DFT results

[rev-vdW-DF2 on r2SCAN+rVV10 geometries] one Al atom on free-standing monolayer 1H-MoS2 with two neighbouring empty S columns (remark: the same calculation in r2SCAN+rVV10 missed its lab check; at its deepest site the atom has taken the place of one Mo, which it pushed off): E_ads at the most favorable site, referenced to the isolated atom, positive for binding = 2.84 eV, energy change from an adatom on the pristine sheet to the most stable site = -1.34 eV
[DFT-r2SCAN] cubic InP in F-43m, O_P-N_P, charge -1, atom: O with 3 In at 2.16 to 2.19 Å, part of the defect: ground-state Bader charge of O = -1.12 e